DFT results

Compound	Case	Theory	Remark	Result
slab model of the orthorhombic Pca21 ZrO₂ (001) surface (free-standing, 8 cation layers)	P ∥ c, F⁻(ads) on the P+ face and substitutional F_O on the P− face, 1 of each per 27 Å² cell	LDA on r2SCAN+rVV10 geometries	not checked against measurements; rough, as the bare film leaves this phase	energy change relative to the clean slab per surface charge pair added, with HF uptake and H₂O release (negative if favourable) -1.801 eV
slab model of the orthorhombic Pca21 Hf₀.₅Zr₀.₅O₂ (101) surface (free-standing, 8 cation layers)	P ∥ c, alt. Hf/Zr planes, 1×2 cell, 1 O²⁻ per 74 Å² relocated from (−) face to (+) face	PBEsol on r2SCAN+rVV10 geometries	not checked against measurements; the bare film is only metastable	energy change relative to the bare film per pair of surface charges added (negative = favorable) -1.218 eV
substrate-free HfO₂ film 8 cation layers thick, cut parallel to the (112) plane of the tetragonal P42/nmc crystal	indexing cell: 3.6 × 3.6 × 5.2 Å, surface substitution: O → 2 Cl, count on each face: 1 per 36 Å² cell	PBEsol on r2SCAN+rVV10 geometries	not checked against measurements; the bare film is only metastable; it may have no barrier to the lower form; only metastable	E(products) − E(reactants) per O replaced by 2 Cl when the clean slab reacts with HCl and liberates H₂O -2.635 eV
freestanding Al₂O₃ thin film with (001) surfaces and 6 cation layers derived from the bulk θ structure (C2/m)	Miller indices referred to a 11.8 × 2.9 × 5.6 Å cell, 2×1 surface cell, 2 HCl adsorbed per 34 Å² cell on each surface	r2SCAN on r2SCAN+rVV10 geometries	not checked against measurements	total-energy change on adsorption per HCl added to the pristine slab (negative if stabilizing) -2.184 eV